Simulation summary

r2SCAN+rVV10 run on Rb4CaCd3Br12 in Im-3m finished: distance to the next valence band = 0.00 eV
r2SCAN+rVV10 run on Al2(SO4)(OH)3Cl·6H2O in C2/c finished: distance to the next valence band = 0.00 eV
r2SCAN+rVV10 run on (NO2)AsF6 in C2/m finished: distance to the next valence band = 0.03 eV
r2SCAN+rVV10 run on Cs2LaPrSe4 in P2/m finished: distance to the next valence band = 0.00 eV
r2SCAN+rVV10 run on CaCd3Cl8 in R-3m finished: distance to the next valence band = 0.00 eV
DFT (r2SCAN) run on SrP7 in P21/c finished: distance to the next valence band = 0.00 eV
DFT (r2SCAN) run on K7CaLu2B15O30 in R32 finished: distance to the next valence band = 0.00 eV
r2SCAN+rVV10 run on Rb3Nd2TmTe6 in C2/m finished: distance to the next valence band = 0.00 eV